Q: What does rev-vdW-DF2 give for Sc2AlBN4 (space group Cm) (remark: doubtful)?
A: The mean electron effective mass is 1.02 m_e.

Task: estimate the PW91 result for S2MoO9 (space group Cmmm).
Answer: theoretical band gap 0.00 eV

Task: estimate the GLLB-SC result for Li2TaNbO6 (space group R3) (remark: doubtful).
Answer: mean electron effective mass 1.56 m_e

Q: What does SevenNet-0 (machine-learned potential) give for half-Heusler ZrCoAs?
A: The lowest optical phonon at the zone centre (negative if imaginary) is 150.1 cm⁻¹.